[r²SCAN+rVV10] otherwise clean (110) surface of GaAs subjected to +1.5% strain in the surface plane, reaction CH3* + H* → CH4(g) (recombinative desorption) at two bonded surface atoms (Ga-CH3 and As-H), 1.39 nm² cell: qB(reacting As, TS) = -0.57 e, qB(reacting Ga, TS) = 0.86 e, qB(reacting H, TS) = 0.01 e, qB(reacting C, TS) = -0.39 e